First-principles data

According to r²SCAN, N at the coincidence interface of Cu(111) with Al-terminated wurtzite AlN(0001) (one solute atom per 0.72 nm², matched at 13:9 surface cells, rotated by 13.9°, AlN strained by -2.2% and -2.2%) (remark: not checked against measurements; an idealized interface, with no sites tried inside the AlN; the conductor would break within itself first; includes a transfer of charge that parted faces wouldn't have) has a free-surface segregation energy from an interstitial site in bulk Cu (negative if bound) (solute on the AlN fracture surface) of -3.92 eV.